Computed values

r2SCAN+rVV10 predicts that one Li atom on free-standing monolayer h-BN with a V_B + 3 O complex (single B vacancy, 3 rim atoms replaced by O) (remark: not checked against measurements) has a cross-layer diffusion barrier starting at the landing site of 0.94 eV.
r2SCAN+rVV10 gives one Co atom on free-standing graphene with a divacancy whose 4 rim atoms are replaced by O (remark: not checked against measurements; the atom falls into the opening, which then holds it; leaving the opening costs more) a cross-layer diffusion barrier starting at the landing site of 0.00 eV.
r2SCAN+rVV10 gives Bi single atom + V_Se(top) in free-standing 1T-PtSe$_2$ monolayer (remark: not checked against measurements; may not be converged) a ΔE‡ for downward passage through the sheet, relative to the landing site on the upper face of 3.34 eV and a crossing barrier from the lower face to the upper face, with the landed adatom as initial state of 1.28 eV.
rev-vdW-DF2 on r2SCAN+rVV10 geometries predicts that lone gallium atom on a free-standing one-layer 1H-WS$_2$ membrane with one missing S atom in the top face (remark: not checked against measurements) has a ΔE‡ for downward passage through the sheet, relative to the landing site on the upper face of 5.86 eV and a crossing barrier from the lower face to the upper face, with the landed adatom as initial state of 5.32 eV.
rev-vdW-DF2 on r2SCAN+rVV10 geometries gives 1T-ZrS$_2$ monolayer, free-standing, with adjacent upper-face and lower-face S vacancies at minimum separation and one Mo atom (remark: not checked against measurements; may not be converged; the empty opening is metastable; a trap on the path costs more to leave; assumes that the spin changes freely) a cross-layer diffusion barrier starting at the landing site of 0.97 eV.
r2SCAN+rVV10 predicts that one Zn atom on free-standing monolayer 1H-WS2 with one S vacancy in the upper face (remark: not checked against measurements) has a ΔE‡ for downward passage through the sheet, relative to the landing site on the upper face of 5.60 eV and a crossing barrier from the lower face to the upper face, with the landed adatom as initial state of 5.16 eV.
rev-vdW-DF2 on r2SCAN+rVV10 geometries predicts that one V atom on free-standing graphene with a single C vacancy whose 3 rim atoms are replaced by N (remark: not checked against measurements; leaving the opening costs more) has a cross-layer diffusion barrier starting at the landing site of 2.27 eV.
RPBE on r2SCAN+rVV10 geometries gives one Sn atom on free-standing monolayer 1H-MoS2 with two S vacancies, one in each face and as close as they can be (remark: not checked against measurements; the top is a crossing of two electronic states; assumes that the spin changes freely) a cross-layer diffusion barrier starting at the landing site of 4.18 eV.
rev-vdW-DF2 on r2SCAN+rVV10 geometries predicts that one Sb atom on freestanding graphene containing a 55-77 Stone-Wales defect (remark: not checked against measurements) has a cross-layer diffusion barrier starting at the landing site of 6.45 eV.
r2SCAN+rVV10 predicts that one Ti atom on free-standing monolayer 1H-MoSe2 with two Se vacancies, one in each face and as close as they can be (remark: not checked against measurements; leaving the opening costs more) has a cross-layer diffusion barrier starting at the landing site of 2.23 eV.
HSE06+rVV10 on r2SCAN+rVV10 geometries gives one vanadium atom on an unsupported 1H-WS$_2$ monolayer with two neighbouring sulfur vacancies on the upper side (remark: not checked against measurements) a ΔE‡ for downward passage through the sheet, relative to the landing site on the upper face of 3.62 eV and a crossing barrier from the lower face to the upper face, with the landed adatom as initial state of 2.12 eV.
r2SCAN+rVV10 predicts that Pd on free-standing 1L h-BN with a V_B under +6% biaxial strain (tensile) (remark: not checked against measurements; leaving the opening costs more) has a cross-layer diffusion barrier starting at the landing site of 0.57 eV.
rev-vdW-DF2 on r2SCAN+rVV10 geometries predicts that one copper atom on an unsupported GaS monolayer with one sulfur vacancy on the upper side (remark: not checked against measurements; a trap on the path costs more to leave; from below, a trap on the path costs more to leave; leaving the opening costs more) has a ΔE‡ for downward passage through the sheet, relative to the landing site on the upper face of 1.46 eV and a crossing barrier from the lower face to the upper face, with the landed adatom as initial state of 0.58 eV.
HSE06+rVV10 on r2SCAN+rVV10 geometries predicts that one V atom on free-standing pristine monolayer InSe (remark: not checked against measurements; a trap on the path costs more to leave; the highest hop lies on one face, not in the crossing) has a cross-layer diffusion barrier starting at the landing site of 0.12 eV.
r2SCAN+rVV10 predicts that Cu single atom on defective free-standing 1H-WS$_2$ monolayer with a seven-atom vacancy (1 W + its 6 S neighbours) (remark: not checked against measurements; the empty opening is metastable; the atom falls into the opening, which then holds it; leaving the opening costs more) has a cross-layer diffusion barrier starting at the landing site of 0.00 eV.
r2SCAN+rVV10 predicts that one bismuth atom on free-standing graphene with a six-atom hole (one ring) whose 6 rim atoms each carry one fluorine atom (remark: not checked against measurements; a trap on the path costs more to leave; the highest hop lies on one face, not in the crossing) has a cross-layer diffusion barrier starting at the landing site of 1.33 eV.